DFT results

crystal	symmetry	method	remark	result	experiment
Ba3Zn3N4	Pmmm	r²SCAN	-	largest site-resolved magnetic moment 0.28 μB; μ_0M_s 0.01 T; absolute value of the spin polarization at E$_F$ 7 %	-
CoSbO3	Pca21	r²SCAN+U+rVV10	-	largest site-resolved magnetic moment 2.56 μB; μ_0M_s 0.00 T; energy gain of the FM state over the most stable alternative spin configuration -12 meV per magnetic atom	-
Ba2CaY2C3	P-1	r²SCAN	-	largest site-resolved magnetic moment 0.07 μB; μ_0M_s 0.00 T; absolute value of the spin polarization at E$_F$ 0.00 %	-
CaMnFeNbN$_4$	P$\bar{4}$2$_1$m	r²SCAN	-	largest site-resolved magnetic moment 3.06 μB; μ_0M_s 0.00 T; energy gain of the FM state over the most stable alternative spin configuration -160 meV per magnetic atom	-
Ba$_2$MnF$_7$	P2$_1$/c	r²SCAN+U	the magnetic order is undecided	largest site-resolved magnetic moment 3.29 μB; μ_0M_s 0.27 T; energy gain of the FM state over the most stable alternative spin configuration 0.0 meV per magnetic atom	-
ordered Sc$_{0.25}$Ga$_{0.75}$N	P3m1	r²SCAN	-	largest site-resolved magnetic moment 0.25 μB; μ_0M_s 0.01 T; absolute value of the spin polarization at E$_F$ 48 %; energy gain of the FM state over the most stable alternative spin configuration 7 meV per magnetic atom	-
MnPo	P4/nmm	r²SCAN	-	largest site-resolved magnetic moment 4.31 μB; μ_0M_s 0.00 T; energy gain of the FM state over the most stable alternative spin configuration -292.1 meV per magnetic atom	-
Ta$_2$Fe$_3$Co	R$\bar{3}$m	r²SCAN	the magnetic order is undecided	largest site-resolved magnetic moment 2.31 μB; μ_0M_s 0.00 T; absolute value of the spin polarization at E$_F$ 0.00 %; energy gain of the FM state over the most stable alternative spin configuration -4 meV per magnetic atom	-
Y4AgGa3	Imm2	r²SCAN	-	largest site-resolved magnetic moment 0.06 μB; μ_0M_s 0.03 T; absolute value of the spin polarization at E$_F$ 26 %; energy gain of the FM state over the most stable alternative spin configuration 5 meV per magnetic atom	-
CaMnTiN$_3$	C2/m	r²SCAN	-	largest site-resolved magnetic moment 2.79 μB; μ_0M_s 0.00 T; energy gain of the FM state over the most stable alternative spin configuration -244 meV per magnetic atom	-
Fe2Ge	Pbcm	r²SCAN	-	largest site-resolved magnetic moment 2.79 μB; μ_0M_s 1.53 T; absolute value of the spin polarization at E$_F$ 58 %; energy gain of the FM state over the most stable alternative spin configuration 26.1 meV per magnetic atom	-
Mn$_2$Si$_3$O$_8$	P$\bar{1}$	r²SCAN	-	largest site-resolved magnetic moment 4.19 μB; μ_0M_s 0.00 T; energy gain of the FM state over the most stable alternative spin configuration -68 meV per magnetic atom	-
ZnCoO$_2$	R3m	r²SCAN+U	-	largest site-resolved magnetic moment 2.46 μB; μ_0M_s 0.00 T; energy gain of the FM state over the most stable alternative spin configuration -42.3 meV per magnetic atom	-
vanadium(III) oxide	Ibca	r²SCAN+U	-	largest site-resolved magnetic moment 1.54 μB; μ_0M_s 0.00 T; energy gain of the FM state over the most stable alternative spin configuration -3.1 meV per magnetic atom	V2O3 (phase not stated): ordered moment = 1.2 μB (for V, antiferromagnetic phase)
dhcp cobalt	-	r²SCAN	-	largest site-resolved magnetic moment 1.92 μB; μ_0M_s 1.94 T; absolute value of the spin polarization at E$_F$ 59 %; energy gain of the FM state over the most stable alternative spin configuration 147 meV per magnetic atom	Co (hexagonal, P63/mmc): saturation magnetisation = 1.759 T; Co (phase not stated): ordered moment = 1.71 μB (for Co, spin moment, 3d plus 4s, neutron diffraction)
Mg$_2$CoPd	Fm$\bar{3}$m	r²SCAN	-	largest site-resolved magnetic moment 1.70 μB; μ_0M_s 0.00 T; absolute value of the spin polarization at E$_F$ 0.00 %; energy gain of the FM state over the most stable alternative spin configuration -92 meV per magnetic atom	-
RbCrV2O7	P2/c	r²SCAN+U	the magnetic order is undecided	largest site-resolved magnetic moment 2.38 μB; μ_0M_s 0.25 T; energy gain of the FM state over the most stable alternative spin configuration 0.0 meV per magnetic atom	-
CuAg$_{2}$SbO$_{4}$	Cm	r²SCAN+rVV10	the magnetic order is undecided	largest site-resolved magnetic moment 0.77 μB; μ_0M_s 0.12 T; absolute value of the spin polarization at E$_F$ 63 %; energy gain of the FM state over the most stable alternative spin configuration 0.0 meV per magnetic atom	-
VSI	Pnma	r²SCAN+rVV10	-	largest site-resolved magnetic moment 1.74 μB; μ_0M_s 0.30 T; energy gain of the FM state over the most stable alternative spin configuration 1 meV per magnetic atom	-
Sc$_3$B	Cmcm	r²SCAN	the magnetic order is undecided	largest site-resolved magnetic moment 0.62 μB; μ_0M_s 0.15 T; absolute value of the spin polarization at E$_F$ 54 %; energy gain of the FM state over the most stable alternative spin configuration 2 meV per magnetic atom	-
Sr7Ta4V2O21	P1	r²SCAN	-	largest site-resolved magnetic moment 1.39 μB; energy gain of the FM state over the most stable alternative spin configuration -25 meV per magnetic atom	-
HfRhAg$_{3}$O$_{5}$	Cmcm	r²SCAN	the magnetic order is undecided	largest site-resolved magnetic moment 0.43 μB; μ_0M_s 0.00 T; absolute value of the spin polarization at E$_F$ 0.00 %; energy gain of the FM state over the most stable alternative spin configuration -1 meV per magnetic atom	-
Mn$_7$C	P4/mmm	r²SCAN	the magnetic order is undecided	largest site-resolved magnetic moment 4.35 μB; μ_0M_s 0.00 T; absolute value of the spin polarization at E$_F$ 0.00 %	-
Ga2RuO6	Pbcn	r²SCAN	-	largest site-resolved magnetic moment 0.80 μB; μ_0M_s 0.00 T; energy gain of the FM state over the most stable alternative spin configuration -45 meV per magnetic atom	-